Computed values

amorphous HfO$_2$–SiO$_2$ (91 mol% HfO$_2$, 9 mol% SiO$_2$)
functional: r²SCAN+rVV10
remark: a learned potential made the glass
glass-limit thermal conductivity at room temperature from Cahill's formula: 0.93 W/(m K)
glass-limit thermal conductivity from Cahill's formula for T ≫ Θ$_D$: 1.0 W/(m K)
longitudinal sound velocity v$_l$: 4.90 km/s
shear wave velocity: 2.57 km/s

amorphous (SiO$_2$)$_{0.628}$(B$_2$O$_3$)$_{0.134}$(CaO)$_{0.209}$(Al$_2$O$_3$)$_{0.029}$
functional: r²SCAN+rVV10
remark: a learned potential made the glass; this method failed its lab check; its conductivities tend to be low
κ$_{AF}$(600 K): 0.916 W/(m K)